Simulation summary

| formula | symmetry | case | theory | real part of the film's complex refractive index at 256 nm | extinction coefficient k of the film at 256 nm |
|---|---|---|---|---|---|
| Y₂FeGaO₆ | No. 14 | gap: HSE06, wavelength: 256, period: 103, width: 31, height: 155 | r2SCAN+U with the gap of HSE06, with independent particles | 2.46 | 0.47 |